Calculated properties

When La2Ag4GaAl3 (space group P-4m2) is calculated with DFT-r2SCAN, the shortest Ag–Al distance is 2.57 angstrom, the shortest Ag–Ga distance is 2.63 angstrom and the shortest La–Ag distance is 3.39 angstrom.

When monoclinic PtV₂Se₆ (space group C2/m, #12) is calculated with r2SCAN+rVV10, the shortest Pt–Se distance is 2.44 angstrom and the shortest V–Se distance is 2.50 angstrom.

When monoclinic Li₅PtO₅ (space group C2/m, #12) is calculated with DFT-r2SCAN, the shortest Li–O distance is 1.93 angstrom and the shortest Pt–O distance is 1.93 angstrom.

When SrDy2CuO5 (space group Pnma) is calculated with DFT-r2SCAN, the shortest Cu–O distance is 1.95 angstrom, the shortest Dy–O distance is 2.26 angstrom and the shortest Sr–O distance is 2.45 angstrom.

We ran DFT-r2SCAN on Rh2FeGa (space group P4/mmm) and found that its shortest Rh–Fe distance is 2.59 angstrom and its shortest Rh–Ga distance is 2.59 angstrom.

When Eu2Fe2Ge2C (space group C2/m) is calculated with DFT-r2SCAN, the shortest Fe–C distance is 1.80 angstrom, the shortest Fe–Ge distance is 2.40 angstrom and the shortest Eu–C distance is 2.71 angstrom.

When rhombohedral Na₄Sc₃MoO₈ (space group R3̄m, #166) is calculated with r2SCAN+U, the shortest Sc–O distance is 2.13 angstrom, the shortest Mo–O distance is 2.16 angstrom and the shortest Na–O distance is 2.39 angstrom.

When RbAsF4 (space group P21) is calculated with DFT-r2SCAN, the shortest As–F distance is 1.76 angstrom and the shortest Rb–F distance is 2.88 angstrom.

We ran DFT-r2SCAN on TiIr4Zn2Sn (space group P4/mmm) and found that its shortest Ir–Zn distance is 2.65 angstrom, its shortest Ti–Ir distance is 2.65 angstrom and its shortest Ir–Sn distance is 2.71 angstrom.

We ran DFT-r2SCAN on monoclinic Mg₃MnPd₆ (space group P2₁/m, #11) and found that its shortest Mn–Pd distance is 2.59 angstrom, its shortest Mg–Pd distance is 2.61 angstrom and its NN Pd–Pd separation is 2.73 angstrom.

We ran DFT-r2SCAN on rhombohedral SrAg₉Bi₂ (space group R3̄m, #166) and found that its NN Ag–Ag separation is 2.81 angstrom, its shortest Ag–Bi distance is 3.29 angstrom and its shortest Sr–Ag distance is 3.30 angstrom.

When triclinic MgO₆H₁₂I₈ (space group P1̄, #2) is calculated with r2SCAN+rVV10, the shortest O–H distance is 0.97 angstrom, the shortest Mg–O distance is 2.04 angstrom and the shortest H–I distance is 2.55 angstrom.

We ran DFT-r2SCAN on tetragonal LaAgNb₂O₇ (space group I4̄m2, #119) and found that its shortest Nb–O distance is 1.79 angstrom, its shortest Ag–O distance is 2.34 angstrom and its shortest La–O distance is 2.67 angstrom.

We ran DFT-r2SCAN on NdGa2Al2 (space group I4/mmm) and found that its NN Ga–Ga separation is 2.49 angstrom, its shortest Ga–Al distance is 2.60 angstrom and its shortest Nd–Ga distance is 3.22 angstrom.

When orthorhombic La₃MnSi₂ (space group Pnma, #62) is calculated with DFT-r2SCAN, the shortest Mn–Si distance is 2.55 angstrom, the shortest La–Mn distance is 3.10 angstrom and the shortest La–Si distance is 3.12 angstrom.

We ran r2SCAN+rVV10 on triclinic C₁₄H₁₃BrN₂PdS (space group P1̄, #2) and found that its shortest Pd–Br distance is 2.44 angstrom.